Calculated properties

We ran HSE06 on O vacancy near the amorphous Al<sub>2</sub>O<sub>3</sub>/amorphous InGa<sub>3</sub>Zn<sub>2</sub>O<sub>8</sub> interface (3.0 Å into the amorphous Al2O3 from interface 1, at a site bonded to 3 Al) (remark: one site in one model; a nearby site is lower; a lower state of another sort isn't counted; a lower structure may be missing; this method missed its lab check) and found that its effective electron correlation energy, U_eff, of the defect in charge state +1 is -0.39 eV. When the reaction Rh(cyclo[CH2CH2CHCHCH2CHCHCH])(Cp)* → Rh(Cp)* + cyclo[CH2CH2CHCHCH2CHCHCH]* on Rh(111) is calculated with rev-vdW-DF2 (remark: close to its periodic image, so may depend on the cell's size; DFT didn't follow the whole path; the saddle is mainly another motion than the bond's breaking), the d<sub>TS</sub>(Rh-C), breaking bond is 3.06 Å, the ν<sub>imag</sub> of the transition state (magnitude, slab frozen) is 48 cm-1, the Bader charge on the adsorbate in the transition state (net) is -0.35 e and the E<sub>ZPE</sub>(TS) − E<sub>ZPE</sub>(IS) is -0.03 eV. We ran ωB97M-V//ωB97X-D3(BJ) on the gas-phase ion-pair formation e⁻ + Rh(N2) → Rh⁻ + N2⁺ + e⁻ (remark: not checked against measurements; unsure, as CCSD(T) disagrees; an atom's spin-orbit lowering may be too small) and found that its thermochemical threshold at 0 K is 15.91 eV. When SF6 adsorbed on fluorinated monoclinic ZrO2(-111), with 18.0 F per nm² (coverage 0.75 per nm², intact) is calculated with rev-vdW-DF2//r2SCAN+rVV10 (remark: not checked against measurements; the surface is metastable, as it has a lower form), the E<sub>ad</sub> (negative values indicate attraction to the surface) is -0.20 eV. We ran r2SCAN+rVV10 on a molybdenum adatom on osmium (0001) and found that its nearest Os neighbor distance in the transition-state geometry of the most favorable hop is 2.33 Å, its height above the topmost atom of the clean surface at the saddle point of the lowest-barrier hop is 1.82 Å, its net Bader charge at the saddle point of the lowest-energy hopping path is 0.55 e and its abs(μ<sub>spin</sub>) on the adatom (Hirshfeld, easiest-hop saddle) is 0.00 μ_B. We ran ωB97M-V//PBE0-D3(BJ) on the gas-phase reaction AsCl2(NCO) → AsCl2 + NCO (remark: not checked against measurements) and found that its bond dissociation energy at 298 K (as an enthalpy) is 311.5 kJ/mol, its reaction Gibbs free energy at 298 K and 1 bar is 264 kJ/mol, its reaction Gibbs free energy at 500 K and 1 bar is 230 kJ/mol and its reaction Gibbs free energy at 700 K and 1 bar is 196 kJ/mol. We ran HISS on a Cu-for-Si substitution (CuSi) in 4H-silicon carbide (on the hexagonal site of Si, net spin 2 μB at charge +1 and 3 μB at charge 0) (remark: the spin is unsure; such values missed their lab check) and found that its lattice relaxation energy in charge state +1, starting from the relaxed structure of charge state 0 is 0.23 eV, its Huang–Rhys S of the final charge state +1 after a vertical transition at the geometry of charge state 0 is 3.5, its effective phonon energy at charge +1, +1/0 configuration coordinate is 50 meV, its lattice relaxation energy in charge state 0, starting from the relaxed structure of charge state +1 is 0.24 eV, its Huang–Rhys S of the final charge state 0 after a vertical transition at the geometry of charge state +1 is 3.6 and its effective phonon energy at charge 0, +1/0 configuration coordinate is 53 meV. We ran ωB97M-V//ωB97X-D3(BJ) on gaseous Si(NMe2)⁻ (triplet, anion of: (dimethylamido)silicon) (remark: the singlet is spin-contaminated, so the true gap may differ much; a ground state's spin is unsure) and found that its singlet–triplet splitting ΔE<sub>ST</sub> (singlet minus triplet, no ZPE) is 0.04 eV. When a Ga vacancy near the interface of Al2O3 on GaN(0001) (6.1 Å into the GaN from interface 1, the Ga face, (0001), of GaN against Al2O3, at a site bonded to 4 N) is calculated with HSE06 (remark: one site in one model; the defect moves or rebonds away from this site), the total spin magnetisation in charge state +2 is 1 μ_B, the smallest N-N interatomic distance across the vacant site (charge state +2) is 1.42 Å and the max. Hirshfeld spin per atom (N, q = +2) is 0.59 μ_B. When HfCl4 adsorbed on a full inhibitor layer of acetic acid (bound by AcOH → C2H3O2* + ½ H2; 7.6 per nm²), less one molecule per cell, on clean Ru(0001) surface (1.57 nm² cell, gas at 10 Pa) is calculated with transition-state theory on rev-vdW-DF2//r2SCAN+rVV10 (remark: not checked against measurements; the inhibitors move aside, over an unknown barrier; with estimated vibrations), the log₁₀ of the equilibrium fractional surface coverage of the undissociated molecule at 250 °C, reactions excluded is -6.2. We ran CCSD(T)//ωB97X-D3(BJ) on the gas-phase ion-pair formation e⁻ + tBuCHO → tBu⁺ + HCO⁻ + e⁻ (parent molecule: 2,2-dimethylpropanal) (remark: not checked against measurements) and found that its thermochemical threshold at 0 K is 9.95 eV. We ran r2SCAN+rVV10 on the etch step *NbBr3 + *Br → NbBr4(g) (the Nb is an adatom, and takes Br from the terrace) on Nb(110) with 0.8 Br per nm² on its terrace (1.23 nm² cell) (remark: the saddle may be that of another motion) and found that its Bader charge of the reacting Br at the TS is -0.67 e. When an O atom (bonded to 4 In; 2.79 Å from the defect) at interstitial H (charge -1; as H on metal; nearest metals In at 1.9 Å, In at 2.0 Å, Ga at 2.8 Å, Ga at 3.2 Å and In at 3.4 Å) in indium gallium oxide (amorphous, 3 In per 1 Ga) is calculated with r2SCAN (remark: not checked against measurements; a learned potential made the glass; usually not the lowest form at this charge; without the cell's charged background, about 0.2 eV higher per unit of positive charge; with the core hole its sign may differ), the O 1s binding energy shift in the initial-state approximation, relative to the O mean in the pristine film is -0.03 eV and the initial-state O 1s core-level shift (CLS) from the same atom's binding energy in the pristine structure is -0.27 eV. When δ-Al<sub>3</sub>Ni<sub>2</sub> is calculated with r2SCAN (remark: not checked against measurements), the areal ballistic conductance for transport normal to the (0001) plane is 0.416 ×10¹⁵ S/m², the areal ballistic conductance for transport normal to the (10-10) plane is 0.568 ×10¹⁵ S/m², the areal ballistic conductance for transport normal to the (11-20) plane is 0.563 ×10¹⁵ S/m², the areal ballistic conductance for transport normal to the (10-11) plane is 0.536 ×10¹⁵ S/m² and the orientation-averaged ballistic conductance per unit area is 0.526 ×10¹⁵ S/m². We ran PBEsol on the Ca adatom on the Al-terminated (112) surface of I4/mmm Al<sub>4</sub>Ca (ideal cut, lowest-energy termination) (remark: the same calculation in r2SCAN missed its lab check on pure metals' adatoms) and found that its activation energy for migration along [-110] is 0.66 eV, its sum of formation and migration energies for diffusion along [-110], stoichiometric composition at 300 °C is 1.81 eV, its migration barrier perpendicular to [-110] is 1.22 eV and its Arrhenius activation energy for diffusion (formation + migration) at right angles to [-110], stoichiometric material at 300 °C is 2.38 eV. When CH<sub>2</sub>C(O)CHC(ads) on Mo(110) is calculated with rev-vdW-DF2, the net QTAIM charge on the adsorbate is -1.86 e, the work function shift on adsorption at 1 adsorbate per 1.12 nm² is -0.32 eV and the highest unscaled harmonic adsorbate frequency ω<sub>max</sub> is 3067 cm-1. We ran r2SCAN on an O atom (neighbours Ga at 1.83 Å (which has 4 O), Zn at 1.88 Å (3 O), Zn at 1.90 Å (3 O); 3.28 Å from the defect) at an O vacancy (charge 0; the missing O was bonded to 1 In and 2 Zn; nearest metals In at 1.7 Å, Zn at 1.7 Å, Zn at 2.9 Å, Ga at 3.1 Å and Ga at 3.3 Å) in InGaZnO<sub>4</sub> (amorphous, low density, 5.24 g/cm³) (remark: such values missed their lab check; a learned potential made the glass) and found that its ¹⁷O C_Q is 5.48 MHz and its asymmetry parameter of the nuclear quadrupole interaction is 0.21. We ran r2SCAN on HSE06 geometries on the Fe–Ge complex (Fe<sub>i</sub>–Ge<sub>Si</sub>) in Si (silicon) (charge +1, spin 3/2, about Cs symmetry, nucleus: Fe with 9 Si at 2.41 to 2.79 Å and 1 Ge at 2.83 Å, part of the defect and with the most spin) (remark: transition-metal guests' couplings missed their lab check; the orbital term is left out, and may be large) and found that its ⁵⁷Fe Fermi contact coupling is -9.97 MHz and its b(⁵⁷Fe) in A∥ = a + 2b is 1.74 MHz. We ran r2SCAN+rVV10 on the reaction Si-C + HBr → Si-Br + H-C of one molecule with one Si-C bond in hydrogenated amorphous silicon carbonitride (SiCN:H) with 39% H (modelled as Si36N22C28H54) (at one 1.89 Å bond picked as typical, with the attacked Si bonded to 3 N and 1 C, and the leaving C to 2 H and 2 Si at angles of 107°, 110° and 115° to the bond) (remark: this method missed its lab check on reaction energies; the glass is a bond-switching model; the molecule splits at another bond first) and found that its ΔE<sub>rxn</sub> (vs. free molecule + empty glass, negative = favourable) is 0.70 eV. We ran transition-state theory on rev-vdW-DF2//r2SCAN+rVV10 on MoOCl4 adsorbed on SiO<sub>2</sub>(101) (α-cristobalite, 4.9 single SiOH/nm²) (1.63 nm² cell, gas at 10 Pa) (remark: not checked against measurements) and found that its log₁₀ of the equilibrium fractional surface coverage of the undissociated molecule at 250 °C, reactions excluded is -7.0. When the reaction Si-OH + H2 → Si-H + H2O of one molecule with one Si-OH bond in non-crystalline SiO<sub>2</sub> with 1 mol of OH per 6 mol of Si (simulation cell Si<sub>36</sub>O<sub>75</sub>H<sub>6</sub>) (at one 1.62 Å bond picked as typical, with the attacked Si bonded to 4 O, and the leaving O to 1 H and 1 Si at an angle of 116° to the bond, in the product) is calculated with r2SCAN+rVV10 (remark: the glass is a bond-switching model), the atoms-in-molecules (AIM) charge on the Si undergoing attack is 3.13 e and the Bader effective charge of the attacking H atom from the molecule is -0.65 e. We ran r2SCAN ΔSCF on r2SCAN+rVV10 geometries on a C atom (in C2H5S; bonded to 2 H, C and S) of reacted EtSH (split into C2H5S (on Ta) and H (on Ta)) on clean Ta(110) surface (coverage 0.81 per nm²) (remark: its lab check passed, but had no case like this; other products may be lower) and found that its C 1s binding energy (referenced to the Fermi level, calibrated to one measured line) is 285.00 eV. We ran rev-vdW-DF2 on Pt-doped Ir(111) (one substitutional dopant, site 2.2 Å below the surface) (remark: this method missed its lab check on pure metals) and found that its Pt_Ir defect formation energy with chemical potentials from solid Pt and solid Ir is 0.28 eV and its segregation energy relative to the equivalent site 4.4 Å below the surface (negative if this site is favored) is 0.07 eV. When the isolated neutral As–Rh diatomic system (lowest electronic state found, relative to the separate atoms) is calculated with scalar-relativistic LDA (remark: not checked against measurements), the interaction potential at an internuclear distance of 0.7 Å is 678.4 eV, the interaction potential at an internuclear distance of 0.8 Å is 414.9 eV, the interaction potential at an internuclear distance of 0.9 Å is 259.1 eV, the interaction potential at an internuclear distance of 1 Å is 161.5 eV, the interaction potential at an internuclear distance of 1.1 Å is 98.65 eV and the interaction potential at an internuclear distance of 1.2 Å is 59.01 eV.